At the MS1 level, Ca2PbS3 (space group P-3m1) shows an E_form of -1.69 eV/atom.